Q: What does r²SCANh give for RbK5Na4Lu14O26 (Pm)?
A: The calculated density is 7.49 g/cm^3 and the energy above the convex hull of competing phases is 52 meV per atom.

Q: What does r²SCAN give for MnNi6AlH (F-43m, no. 216)?
A: The calculated density is 7.96 g/cm^3, the energy above the convex hull of competing phases is 34 meV per atom, the energy of cohesion is 4.40 eV per atom and the total DOS at the Fermi energy is 0.58 per eV per atom.